Relaxed structures from a DFT study of these cases:
- a 2-atom In cluster on TiN(111), with a full layer of F in the places of the next N
- a single In adatom on TiN(111), with a full layer of F in the places of the next N
- a 3-atom In cluster on TiN(111), with a full layer of F in the places of the next N
- a 4-atom In cluster on TiN(111), with a full layer of F in the places of the next N

They can include metastable forms and reference structures, such as a clean host or a free molecule. Learned potentials proposed many of the starting structures, and made any amorphous part.

A slab (F12In3N36O12Ti48, net moment 0.9 μB), relaxed in RPBE with the first 48 atoms held:
111
Lattice="10.3475 0 0 -5.1737 8.9612 0 0 0 27.9" pbc="T T F"
O 1.725 0 2
O 6.898 0 2
O -0.862 1.494 2
O 4.311 1.494 2
O 1.725 2.987 2
O 6.898 2.987 2
O -0.862 4.481 2
O 4.311 4.481 2
O -3.449 5.974 2
O 1.725 5.974 2
O -0.862 7.468 2
O 4.311 7.468 2
Ti 3.449 0 2.95
Ti 8.623 0 2.95
Ti 0.862 1.494 2.95
Ti 6.036 1.494 2.95
Ti -1.725 2.987 2.95
Ti 3.449 2.987 2.95
Ti 0.862 4.481 2.95
Ti 6.036 4.481 2.95
Ti -1.725 5.974 2.95
Ti 3.449 5.974 2.95
Ti -4.312 7.468 2.95
Ti 0.862 7.468 2.95
N 0 0 4.17
N 5.174 0 4.17
N 2.587 1.494 4.17
N 7.761 1.494 4.17
N 0 2.987 4.17
N 5.174 2.987 4.17
N -2.587 4.481 4.17
N 2.587 4.481 4.17
N 0 5.974 4.17
N 5.174 5.974 4.17
N -2.587 7.468 4.17
N 2.587 7.468 4.17
Ti 1.725 0 5.389
Ti 6.898 0 5.389
Ti -0.862 1.494 5.389
Ti 4.311 1.494 5.389
Ti 1.725 2.987 5.389
Ti 6.898 2.987 5.389
Ti -0.862 4.481 5.389
Ti 4.311 4.481 5.389
Ti -3.449 5.974 5.389
Ti 1.725 5.974 5.389
Ti -0.862 7.468 5.389
Ti 4.311 7.468 5.389
N 3.449 0 6.659
N 8.623 0 6.658
N 0.863 1.493 6.66
N 6.036 1.494 6.66
N -1.726 2.987 6.659
N 3.45 2.986 6.659
N 0.863 4.481 6.66
N 6.036 4.48 6.66
N -1.725 5.975 6.659
N 3.449 5.974 6.658
N -4.311 7.468 6.66
N 0.862 7.468 6.66
Ti 5.173 0 7.925
Ti 10.345 0 7.923
Ti 2.588 1.494 7.926
Ti 7.763 1.493 7.925
Ti -0.002 2.986 7.922
Ti 5.172 2.987 7.925
Ti -2.585 4.481 7.925
Ti 2.589 4.479 7.923
Ti -0.003 5.974 7.923
Ti 5.173 5.974 7.923
Ti -2.585 7.468 7.925
Ti 2.588 7.468 7.922
N 1.725 0.001 9.168
N 6.9 0 9.164
N 4.312 1.494 9.16
N 9.482 1.492 9.156
N 1.726 2.985 9.163
N 6.902 2.987 9.168
N -0.864 4.48 9.155
N 4.311 4.479 9.156
N -3.447 5.975 9.166
N 1.725 5.973 9.163
N -0.863 7.469 9.157
N 4.31 7.468 9.155
Ti 3.457 0 10.271
Ti 8.628 0 10.263
Ti 0.854 1.495 10.266
Ti 6.031 1.492 10.271
Ti -1.716 2.987 10.268
Ti 3.456 2.985 10.269
Ti 0.856 4.479 10.259
Ti 6.029 4.482 10.269
Ti -1.718 5.975 10.268
Ti 3.458 5.973 10.26
Ti 0.855 7.469 10.265
Ti 6.028 7.465 10.267
F 10.338 0.001 11.626
F 2.571 1.498 11.597
F 7.774 1.488 11.604
F 0.012 2.999 11.632
F 5.175 2.987 11.599
F -2.582 4.475 11.592
F 2.578 4.488 11.607
F 0.012 5.97 11.604
F 5.166 5.975 11.607
F -2.593 7.465 11.588
F 2.59 7.457 11.621
F 0.004 8.957 11.602
In 9.416 0.371 14.803
In 0.638 3.44 14.848
In 2.441 6.42 14.809

A slab (F12In3N36O12Ti48), relaxed in PBEsol with the first 48 atoms held:
111
Lattice="10.3475 0 0 -5.1737 8.9612 0 0 0 27.9" pbc="T T F"
O 1.725 0 2
O 6.898 0 2
O -0.862 1.494 2
O 4.311 1.494 2
O 1.725 2.987 2
O 6.898 2.987 2
O -0.862 4.481 2
O 4.311 4.481 2
O -3.449 5.974 2
O 1.725 5.974 2
O -0.862 7.468 2
O 4.311 7.468 2
Ti 3.449 0 2.95
Ti 8.623 0 2.95
Ti 0.862 1.494 2.95
Ti 6.036 1.494 2.95
Ti -1.725 2.987 2.95
Ti 3.449 2.987 2.95
Ti 0.862 4.481 2.95
Ti 6.036 4.481 2.95
Ti -1.725 5.974 2.95
Ti 3.449 5.974 2.95
Ti -4.312 7.468 2.95
Ti 0.862 7.468 2.95
N 0 0 4.17
N 5.174 0 4.17
N 2.587 1.494 4.17
N 7.761 1.494 4.17
N 0 2.987 4.17
N 5.174 2.987 4.17
N -2.587 4.481 4.17
N 2.587 4.481 4.17
N 0 5.974 4.17
N 5.174 5.974 4.17
N -2.587 7.468 4.17
N 2.587 7.468 4.17
Ti 1.725 0 5.389
Ti 6.898 0 5.389
Ti -0.862 1.494 5.389
Ti 4.311 1.494 5.389
Ti 1.725 2.987 5.389
Ti 6.898 2.987 5.389
Ti -0.862 4.481 5.389
Ti 4.311 4.481 5.389
Ti -3.449 5.974 5.389
Ti 1.725 5.974 5.389
Ti -0.862 7.468 5.389
Ti 4.311 7.468 5.389
N 3.45 0.001 6.613
N 0.862 1.493 6.613
N 6.037 1.494 6.613
N -1.725 2.987 6.612
N 3.451 2.987 6.612
N 0.862 4.481 6.613
N 6.037 4.48 6.613
N -1.725 5.976 6.612
N 3.45 5.973 6.613
N -4.312 7.468 6.613
N 0.862 7.468 6.613
N 3.449 8.96 6.612
Ti 5.174 0.001 7.849
Ti 10.345 0 7.848
Ti 2.587 1.496 7.848
Ti 7.763 1.492 7.848
Ti -0.002 2.987 7.849
Ti -2.584 4.483 7.848
Ti 2.587 4.479 7.847
Ti -0.002 5.975 7.848
Ti 5.174 5.974 7.849
Ti -2.586 7.471 7.849
Ti 2.588 7.465 7.849
Ti 5.175 2.987 7.85
N 6.901 0.001 9.05
N -3.446 5.973 9.05
N 1.724 -0.001 9.055
N 4.312 1.496 9.052
N 9.485 1.492 9.057
N 1.724 2.987 9.052
N 6.899 2.987 9.054
N -0.863 4.482 9.057
N 4.312 4.478 9.051
N 1.724 5.975 9.055
N -0.864 7.468 9.054
N 4.31 7.468 9.054
Ti 3.455 0.002 10.122
Ti 8.615 0 10.122
Ti 0.868 1.492 10.11
Ti 6.034 1.492 10.127
Ti 3.453 2.987 10.124
Ti 8.612 2.987 10.118
Ti 0.868 4.482 10.11
Ti 6.034 4.482 10.126
Ti -1.733 5.974 10.122
Ti 3.455 5.972 10.121
Ti 0.863 7.481 10.116
Ti 6.036 7.455 10.116
F 2.57 1.494 11.422
F 7.772 1.495 11.401
F 5.171 2.987 11.395
F -2.576 4.479 11.401
F 2.571 4.481 11.423
F 5.171 5.977 11.4
F -2.591 7.481 11.412
F 2.583 7.454 11.411
F -0.003 8.958 11.4
F 0.015 0.004 11.454
F 0.013 2.987 11.456
F 0.016 5.971 11.454
In 0.723 2.985 13.911
In 0.823 6.155 13.942
In -4.388 8.777 13.948

A slab (F12In3N36O12Ti48, net moment 2.8 μB), relaxed in RPBE with the first 48 atoms held:
111
Lattice="10.3475 0 0 -5.1737 8.9612 0 0 0 27.9" pbc="T T F"
O 1.725 0 2
O 6.898 0 2
O -0.862 1.494 2
O 4.311 1.494 2
O 1.725 2.987 2
O 6.898 2.987 2
O -0.862 4.481 2
O 4.311 4.481 2
O -3.449 5.974 2
O 1.725 5.974 2
O -0.862 7.468 2
O 4.311 7.468 2
Ti 3.449 0 2.95
Ti 8.623 0 2.95
Ti 0.862 1.494 2.95
Ti 6.036 1.494 2.95
Ti -1.725 2.987 2.95
Ti 3.449 2.987 2.95
Ti 0.862 4.481 2.95
Ti 6.036 4.481 2.95
Ti -1.725 5.974 2.95
Ti 3.449 5.974 2.95
Ti -4.312 7.468 2.95
Ti 0.862 7.468 2.95
N 0 0 4.17
N 5.174 0 4.17
N 2.587 1.494 4.17
N 7.761 1.494 4.17
N 0 2.987 4.17
N 5.174 2.987 4.17
N -2.587 4.481 4.17
N 2.587 4.481 4.17
N 0 5.974 4.17
N 5.174 5.974 4.17
N -2.587 7.468 4.17
N 2.587 7.468 4.17
Ti 1.725 0 5.389
Ti 6.898 0 5.389
Ti -0.862 1.494 5.389
Ti 4.311 1.494 5.389
Ti 1.725 2.987 5.389
Ti 6.898 2.987 5.389
Ti -0.862 4.481 5.389
Ti 4.311 4.481 5.389
Ti -3.449 5.974 5.389
Ti 1.725 5.974 5.389
Ti -0.862 7.468 5.389
Ti 4.311 7.468 5.389
N 3.449 0.001 6.666
N 8.625 0 6.658
N 0.861 1.492 6.658
N 6.035 1.496 6.658
N -1.724 2.988 6.666
N 3.452 2.987 6.658
N 0.861 4.483 6.658
N 6.035 4.479 6.658
N -1.722 5.975 6.658
N 3.449 5.975 6.666
N -4.312 7.47 6.658
N 0.861 7.466 6.658
Ti 0 0.001 7.926
Ti 5.184 0 7.923
Ti 2.582 1.503 7.923
Ti 7.756 1.486 7.923
Ti 0.01 2.987 7.923
Ti 5.173 2.989 7.927
Ti -2.591 4.49 7.923
Ti 2.583 4.473 7.922
Ti 0 5.976 7.926
Ti 5.184 5.974 7.922
Ti -2.591 7.46 7.923
Ti 2.582 7.477 7.923
N 6.899 0.001 9.117
N 1.725 2.987 9.117
N -3.449 5.975 9.117
N 1.716 0.001 9.176
N -0.857 1.487 9.174
N 4.315 1.503 9.177
N 6.89 2.988 9.176
N -0.857 4.489 9.176
N 4.317 4.473 9.174
N 1.716 5.976 9.175
N -0.858 7.461 9.175
N 4.316 7.476 9.176
Ti 3.45 0 10.27
Ti 8.579 0.005 10.272
Ti 0.885 1.533 10.273
Ti 6.06 1.454 10.274
Ti -1.725 2.987 10.268
Ti 3.403 2.99 10.274
Ti 0.887 4.442 10.269
Ti 6.059 4.522 10.273
Ti -1.771 5.977 10.274
Ti 3.451 5.972 10.264
Ti -4.288 7.428 10.273
Ti 0.883 7.51 10.272
F 5.173 2.99 11.535
F 0.005 5.973 11.54
F 5.171 8.959 11.536
F 5.164 0 11.606
F 2.592 1.487 11.605
F 7.768 1.506 11.605
F -0.009 2.992 11.609
F -2.579 4.471 11.604
F 2.59 4.498 11.62
F 5.158 5.974 11.61
F -2.581 7.479 11.606
F 2.595 7.457 11.608
In 3.368 6.367 15.193
In 0.581 3.929 15.371
In 2.103 5.159 17.691

A slab (F12In3N36O12Ti48, net moment 2.7 μB), relaxed in PBEsol with the first 48 atoms held:
111
Lattice="10.3475 0 0 -5.1737 8.9612 0 0 0 27.9" pbc="T T F"
O 1.725 0 2
O 6.898 0 2
O -0.862 1.494 2
O 4.311 1.494 2
O 1.725 2.987 2
O 6.898 2.987 2
O -0.862 4.481 2
O 4.311 4.481 2
O -3.449 5.974 2
O 1.725 5.974 2
O -0.862 7.468 2
O 4.311 7.468 2
Ti 3.449 0 2.95
Ti 8.623 0 2.95
Ti 0.862 1.494 2.95
Ti 6.036 1.494 2.95
Ti -1.725 2.987 2.95
Ti 3.449 2.987 2.95
Ti 0.862 4.481 2.95
Ti 6.036 4.481 2.95
Ti -1.725 5.974 2.95
Ti 3.449 5.974 2.95
Ti -4.312 7.468 2.95
Ti 0.862 7.468 2.95
N 0 0 4.17
N 5.174 0 4.17
N 2.587 1.494 4.17
N 7.761 1.494 4.17
N 0 2.987 4.17
N 5.174 2.987 4.17
N -2.587 4.481 4.17
N 2.587 4.481 4.17
N 0 5.974 4.17
N 5.174 5.974 4.17
N -2.587 7.468 4.17
N 2.587 7.468 4.17
Ti 1.725 0 5.389
Ti 6.898 0 5.389
Ti -0.862 1.494 5.389
Ti 4.311 1.494 5.389
Ti 1.725 2.987 5.389
Ti 6.898 2.987 5.389
Ti -0.862 4.481 5.389
Ti 4.311 4.481 5.389
Ti -3.449 5.974 5.389
Ti 1.725 5.974 5.389
Ti -0.862 7.468 5.389
Ti 4.311 7.468 5.389
N 3.449 0 6.617
N 8.624 0 6.612
N 0.862 1.492 6.612
N 6.035 1.495 6.612
N -1.725 2.987 6.617
N 3.45 2.987 6.612
N 0.861 4.481 6.612
N 6.036 4.48 6.612
N -1.723 5.974 6.612
N 3.449 5.974 6.616
N -4.311 7.469 6.612
N 0.862 7.467 6.612
Ti 0 0 7.849
Ti 5.18 0.001 7.849
Ti 2.583 1.499 7.849
Ti 7.757 1.488 7.85
Ti 5.173 2.989 7.849
Ti 2.584 4.475 7.849
Ti 0 5.974 7.848
Ti 5.181 5.974 7.848
Ti 2.583 7.474 7.849
Ti 0.005 2.986 7.85
Ti -2.59 4.486 7.85
Ti -2.588 7.462 7.85
N 6.898 0 9.032
N 1.725 2.986 9.031
N -3.448 5.974 9.032
N 1.72 0 9.059
N -0.86 1.489 9.058
N 4.313 1.499 9.06
N 6.893 2.988 9.06
N -0.861 4.485 9.059
N 4.314 4.476 9.057
N 1.719 5.974 9.06
N -0.859 7.464 9.058
N 4.314 7.472 9.059
Ti 3.449 -0.001 10.126
Ti 8.603 0.005 10.123
Ti 0.874 1.514 10.126
Ti 6.047 1.475 10.126
Ti -1.725 2.986 10.126
Ti 3.428 2.986 10.126
Ti 0.871 4.459 10.12
Ti 6.046 4.5 10.127
Ti -1.748 5.976 10.126
Ti 3.454 5.971 10.115
Ti -4.299 7.449 10.124
Ti 0.868 7.49 10.121
F 2.589 1.491 11.397
F 7.764 1.494 11.401
F -0.004 2.987 11.399
F 5.172 2.988 11.362
F -2.583 4.478 11.396
F 2.588 4.499 11.419
F 0.01 5.976 11.378
F 5.158 5.982 11.408
F -2.585 7.472 11.398
F 2.591 7.452 11.429
F -0.002 8.959 11.399
F 5.172 8.957 11.368
In 1.386 5.023 14.211
In 3.549 7.587 14.172
In 2.583 6.246 16.591

A slab (F12In4N36O12Ti48, net moment 0.6 μB), relaxed in r2SCAN+rVV10 with the first 48 atoms held:
112
Lattice="10.3475 0 0 -5.1737 8.9612 0 0 0 27.9" pbc="T T F"
O 1.725 0 2
O 6.898 0 2
O -0.862 1.494 2
O 4.311 1.494 2
O 1.725 2.987 2
O 6.898 2.987 2
O -0.862 4.481 2
O 4.311 4.481 2
O -3.449 5.974 2
O 1.725 5.974 2
O -0.862 7.468 2
O 4.311 7.468 2
Ti 3.449 0 2.95
Ti 8.623 0 2.95
Ti 0.862 1.494 2.95
Ti 6.036 1.494 2.95
Ti -1.725 2.987 2.95
Ti 3.449 2.987 2.95
Ti 0.862 4.481 2.95
Ti 6.036 4.481 2.95
Ti -1.725 5.974 2.95
Ti 3.449 5.974 2.95
Ti -4.312 7.468 2.95
Ti 0.862 7.468 2.95
N 0 0 4.17
N 5.174 0 4.17
N 2.587 1.494 4.17
N 7.761 1.494 4.17
N 0 2.987 4.17
N 5.174 2.987 4.17
N -2.587 4.481 4.17
N 2.587 4.481 4.17
N 0 5.974 4.17
N 5.174 5.974 4.17
N -2.587 7.468 4.17
N 2.587 7.468 4.17
Ti 1.725 0 5.389
Ti 6.898 0 5.389
Ti -0.862 1.494 5.389
Ti 4.311 1.494 5.389
Ti 1.725 2.987 5.389
Ti 6.898 2.987 5.389
Ti -0.862 4.481 5.389
Ti 4.311 4.481 5.389
Ti -3.449 5.974 5.389
Ti 1.725 5.974 5.389
Ti -0.862 7.468 5.389
Ti 4.311 7.468 5.389
N 3.448 0.001 6.623
N 8.623 0 6.623
N 0.863 1.495 6.627
N 6.037 1.494 6.627
N -1.724 2.987 6.623
N 3.448 2.988 6.624
N 0.863 4.48 6.628
N 6.037 4.48 6.626
N -1.726 5.973 6.623
N 3.448 5.974 6.623
N -4.311 7.467 6.627
N 0.865 7.468 6.625
Ti 10.344 0.002 7.875
Ti 2.592 1.493 7.869
Ti 7.767 1.494 7.87
Ti -0.005 2.988 7.879
Ti 5.168 2.987 7.876
Ti -2.582 4.479 7.872
Ti 2.591 4.482 7.876
Ti -0.006 5.976 7.871
Ti 5.168 5.972 7.871
Ti -2.58 7.469 7.872
Ti 2.592 7.467 7.875
Ti -0.006 8.96 7.872
N 1.729 0.002 9.089
N 6.902 0 9.089
N 4.307 1.494 9.082
N 9.483 1.494 9.074
N 1.727 2.987 9.095
N 6.903 2.991 9.086
N -0.866 4.478 9.082
N 4.309 4.48 9.074
N -3.446 5.974 9.089
N 1.73 5.975 9.089
N -0.864 7.467 9.072
N 4.305 7.467 9.079
Ti 8.637 0.007 10.173
Ti 0.842 1.491 10.169
Ti 6.034 1.504 10.16
Ti -1.714 2.979 10.175
Ti 3.465 2.998 10.171
Ti 0.855 4.483 10.171
Ti 6.021 4.481 10.171
Ti -1.712 5.971 10.16
Ti 3.464 5.967 10.176
Ti 0.854 7.464 10.159
Ti 6.016 7.47 10.16
Ti -1.711 8.956 10.156
F 7.747 1.487 11.431
F 0.01 2.991 11.441
F 5.177 2.98 11.441
F -2.587 4.488 11.415
F 2.579 4.477 11.43
F 5.19 5.983 11.444
F 2.577 7.47 11.414
F -5.162 8.958 11.442
F 5.181 0.001 11.471
F 2.598 1.47 11.458
F -0.01 5.997 11.483
F -2.591 7.466 11.457
In 5.666 0.351 14.143
In -3.158 7.198 14.131
In 2.759 1.161 14.171
In -0.253 6.392 14.184

A slab (F12In4N36O12Ti48, net moment 0.6 μB), relaxed in r2SCAN+rVV10 with the first 48 atoms held:
112
Lattice="10.3475 0 0 -5.1737 8.9612 0 0 0 27.9" pbc="T T F"
O 1.725 0 2
O 6.898 0 2
O -0.862 1.494 2
O 4.311 1.494 2
O 1.725 2.987 2
O 6.898 2.987 2
O -0.862 4.481 2
O 4.311 4.481 2
O -3.449 5.974 2
O 1.725 5.974 2
O -0.862 7.468 2
O 4.311 7.468 2
Ti 3.449 0 2.95
Ti 8.623 0 2.95
Ti 0.862 1.494 2.95
Ti 6.036 1.494 2.95
Ti -1.725 2.987 2.95
Ti 3.449 2.987 2.95
Ti 0.862 4.481 2.95
Ti 6.036 4.481 2.95
Ti -1.725 5.974 2.95
Ti 3.449 5.974 2.95
Ti -4.312 7.468 2.95
Ti 0.862 7.468 2.95
N 0 0 4.17
N 5.174 0 4.17
N 2.587 1.494 4.17
N 7.761 1.494 4.17
N 0 2.987 4.17
N 5.174 2.987 4.17
N -2.587 4.481 4.17
N 2.587 4.481 4.17
N 0 5.974 4.17
N 5.174 5.974 4.17
N -2.587 7.468 4.17
N 2.587 7.468 4.17
Ti 1.725 0 5.389
Ti 6.898 0 5.389
Ti -0.862 1.494 5.389
Ti 4.311 1.494 5.389
Ti 1.725 2.987 5.389
Ti 6.898 2.987 5.389
Ti -0.862 4.481 5.389
Ti 4.311 4.481 5.389
Ti -3.449 5.974 5.389
Ti 1.725 5.974 5.389
Ti -0.862 7.468 5.389
Ti 4.311 7.468 5.389
N 3.449 0.002 6.625
N 8.624 0.001 6.624
N 0.864 1.494 6.624
N 6.036 1.496 6.625
N -1.724 2.987 6.625
N 3.45 2.988 6.625
N 0.862 4.481 6.624
N 6.036 4.481 6.624
N -1.724 5.975 6.624
N 3.451 5.976 6.624
N -4.31 7.469 6.625
N 0.863 7.469 6.623
Ti 0.001 0.001 7.871
Ti 5.175 0.001 7.87
Ti 2.588 1.496 7.875
Ti 7.76 1.493 7.873
Ti 0.001 2.987 7.873
Ti 5.173 2.989 7.875
Ti -2.587 4.481 7.87
Ti 2.587 4.483 7.87
Ti 0.002 5.976 7.87
Ti 5.175 5.974 7.873
Ti -2.585 7.469 7.873
Ti 2.586 7.469 7.871
N 1.726 0.002 9.084
N 6.899 0.001 9.083
N -0.86 1.496 9.08
N 4.311 1.497 9.088
N 1.725 2.986 9.083
N 6.898 2.987 9.085
N -0.863 4.481 9.083
N 4.314 4.481 9.083
N 1.726 5.976 9.083
N 6.896 5.974 9.08
N -0.861 7.469 9.082
N 4.312 7.469 9.085
Ti 3.447 -0.001 10.168
Ti 8.628 0.012 10.161
Ti 0.862 1.493 10.173
Ti 6.04 1.497 10.169
Ti -1.724 2.986 10.17
Ti 3.449 2.989 10.169
Ti 0.862 4.474 10.156
Ti 6.038 4.482 10.173
Ti -1.735 5.977 10.158
Ti 3.457 5.97 10.158
Ti -4.309 7.468 10.17
Ti 0.862 7.47 10.155
F 2.594 1.499 11.431
F 7.759 1.49 11.43
F 0.004 2.998 11.428
F 5.171 2.987 11.431
F -2.573 4.489 11.433
F 5.166 5.979 11.428
F -2.576 7.468 11.429
F 5.165 8.956 11.431
F 2.569 4.505 11.477
F 0 5.973 11.46
F 2.59 7.466 11.462
F 0.016 8.938 11.477
In -0.576 5.709 14.12
In 3.103 7.77 14.124
In 2.321 4.857 14.152
In 0.206 8.619 14.184

A slab (F12In4N36O12Ti48, net moment 0.4 μB), relaxed in r2SCAN+rVV10 with the first 48 atoms held:
112
Lattice="10.3475 0 0 -5.1737 8.9612 0 0 0 27.9" pbc="T T F"
O 1.725 0 2
O 6.898 0 2
O -0.862 1.494 2
O 4.311 1.494 2
O 1.725 2.987 2
O 6.898 2.987 2
O -0.862 4.481 2
O 4.311 4.481 2
O -3.449 5.974 2
O 1.725 5.974 2
O -0.862 7.468 2
O 4.311 7.468 2
Ti 3.449 0 2.95
Ti 8.623 0 2.95
Ti 0.862 1.494 2.95
Ti 6.036 1.494 2.95
Ti -1.725 2.987 2.95
Ti 3.449 2.987 2.95
Ti 0.862 4.481 2.95
Ti 6.036 4.481 2.95
Ti -1.725 5.974 2.95
Ti 3.449 5.974 2.95
Ti -4.312 7.468 2.95
Ti 0.862 7.468 2.95
N 0 0 4.17
N 5.174 0 4.17
N 2.587 1.494 4.17
N 7.761 1.494 4.17
N 0 2.987 4.17
N 5.174 2.987 4.17
N -2.587 4.481 4.17
N 2.587 4.481 4.17
N 0 5.974 4.17
N 5.174 5.974 4.17
N -2.587 7.468 4.17
N 2.587 7.468 4.17
Ti 1.725 0 5.389
Ti 6.898 0 5.389
Ti -0.862 1.494 5.389
Ti 4.311 1.494 5.389
Ti 1.725 2.987 5.389
Ti 6.898 2.987 5.389
Ti -0.862 4.481 5.389
Ti 4.311 4.481 5.389
Ti -3.449 5.974 5.389
Ti 1.725 5.974 5.389
Ti -0.862 7.468 5.389
Ti 4.311 7.468 5.389
N 8.622 0.002 6.624
N 0.862 1.493 6.631
N 6.039 1.493 6.624
N 3.448 2.99 6.624
N 8.621 2.986 6.623
N 0.865 4.481 6.624
N 6.037 4.481 6.631
N -1.727 5.977 6.624
N 3.448 5.972 6.623
N -4.309 7.468 6.624
N 0.863 7.469 6.631
N -1.725 8.959 6.623
Ti 5.169 0.008 7.877
Ti 2.596 1.494 7.871
Ti 7.763 1.494 7.871
Ti -0.004 2.995 7.872
Ti 5.171 2.98 7.872
Ti -2.578 4.48 7.877
Ti 2.587 4.481 7.874
Ti -0.005 5.968 7.872
Ti 5.168 5.981 7.873
Ti -2.587 7.47 7.871
Ti 2.595 7.466 7.874
Ti 5.17 8.954 7.877
N 4.314 1.489 9.043
N -0.868 4.481 9.043
N 4.313 7.47 9.042
N 6.903 0.008 9.099
N 9.476 1.493 9.096
N 1.73 2.996 9.1
N 6.904 2.981 9.094
N 4.301 4.482 9.097
N -3.445 5.982 9.099
N 1.731 5.966 9.098
N -0.871 7.469 9.094
N -3.445 8.953 9.097
Ti 3.47 0.03 10.17
Ti 0.86 1.489 10.162
Ti 5.997 1.499 10.174
Ti 3.482 2.945 10.159
Ti -1.71 3.02 10.17
Ti 0.81 4.489 10.159
Ti 6.033 4.479 10.172
Ti -1.7 5.943 10.174
Ti 3.478 6.023 10.169
Ti 0.862 7.464 10.172
Ti 5.993 7.467 10.177
Ti 3.47 8.924 10.177
F 7.764 1.492 11.386
F 2.581 4.47 11.426
F 7.751 4.485 11.443
F -2.59 7.47 11.386
F 0.008 8.955 11.444
F 0.014 0.023 11.46
F 2.578 1.508 11.481
F 0.017 2.987 11.48
F 5.164 2.995 11.461
F 0.011 5.97 11.461
F 5.174 5.96 11.453
F 2.575 7.461 11.452
In 2.436 4.199 14.03
In 3.043 0.986 14.206
In -0.665 3.167 14.207
In 1.688 2.928 16.324

A slab (F12In4N36O12Ti48, net moment 0.4 μB), relaxed in r2SCAN+rVV10 with the first 48 atoms held:
112
Lattice="10.3475 0 0 -5.1737 8.9612 0 0 0 27.9" pbc="T T F"
O 1.725 0 2
O 6.898 0 2
O -0.862 1.494 2
O 4.311 1.494 2
O 1.725 2.987 2
O 6.898 2.987 2
O -0.862 4.481 2
O 4.311 4.481 2
O -3.449 5.974 2
O 1.725 5.974 2
O -0.862 7.468 2
O 4.311 7.468 2
Ti 3.449 0 2.95
Ti 8.623 0 2.95
Ti 0.862 1.494 2.95
Ti 6.036 1.494 2.95
Ti -1.725 2.987 2.95
Ti 3.449 2.987 2.95
Ti 0.862 4.481 2.95
Ti 6.036 4.481 2.95
Ti -1.725 5.974 2.95
Ti 3.449 5.974 2.95
Ti -4.312 7.468 2.95
Ti 0.862 7.468 2.95
N 0 0 4.17
N 5.174 0 4.17
N 2.587 1.494 4.17
N 7.761 1.494 4.17
N 0 2.987 4.17
N 5.174 2.987 4.17
N -2.587 4.481 4.17
N 2.587 4.481 4.17
N 0 5.974 4.17
N 5.174 5.974 4.17
N -2.587 7.468 4.17
N 2.587 7.468 4.17
Ti 1.725 0 5.389
Ti 6.898 0 5.389
Ti -0.862 1.494 5.389
Ti 4.311 1.494 5.389
Ti 1.725 2.987 5.389
Ti 6.898 2.987 5.389
Ti -0.862 4.481 5.389
Ti 4.311 4.481 5.389
Ti -3.449 5.974 5.389
Ti 1.725 5.974 5.389
Ti -0.862 7.468 5.389
Ti 4.311 7.468 5.389
N 3.449 0 6.632
N 8.626 0.001 6.624
N 0.86 1.492 6.624
N 6.035 1.496 6.623
N -1.724 2.987 6.633
N 3.451 2.988 6.624
N 0.861 4.483 6.624
N 6.034 4.478 6.624
N -1.722 5.973 6.624
N 3.45 5.974 6.633
N -4.313 7.47 6.624
N 0.861 7.465 6.624
Ti 0.001 0 7.872
Ti 5.184 0 7.873
Ti 2.582 1.503 7.872
Ti 7.755 1.484 7.873
Ti 0.01 2.989 7.874
Ti 5.173 2.986 7.871
Ti -2.592 4.489 7.876
Ti 2.581 4.473 7.876
Ti -0.001 5.975 7.871
Ti 5.185 5.974 7.874
Ti -2.591 7.458 7.872
Ti 2.583 7.477 7.872
N 6.9 0.003 9.038
N 1.726 2.985 9.037
N 6.896 5.974 9.039
N 1.712 0.001 9.096
N -0.857 1.484 9.1
N 4.317 1.504 9.096
N 6.887 2.986 9.096
N -0.857 4.491 9.102
N 4.316 4.47 9.101
N 1.714 5.973 9.099
N -0.857 7.458 9.1
N 4.317 7.478 9.096
Ti 3.443 0.006 10.155
Ti 0.887 1.538 10.177
Ti 6.063 1.46 10.17
Ti 3.4 2.984 10.178
Ti 8.622 2.986 10.171
Ti 0.889 4.43 10.173
Ti 6.06 4.521 10.177
Ti -1.777 5.971 10.169
Ti 3.452 5.978 10.17
Ti 6.053 7.426 10.172
Ti 0.896 7.508 10.162
Ti 3.4 8.96 10.177
F 0.002 0.002 11.376
F 5.175 2.981 11.382
F 2.596 4.499 11.45
F 0.001 5.987 11.412
F 2.6 1.461 11.464
F 7.761 1.505 11.453
F -0.021 2.986 11.452
F -2.573 4.476 11.461
F 5.162 5.973 11.454
F -2.57 7.492 11.479
F 2.58 7.451 11.462
F -0.021 8.951 11.496
In -0.103 8.693 14.093
In 0.388 5.45 14.157
In -3.277 7.845 14.21
In -0.99 7.316 16.297
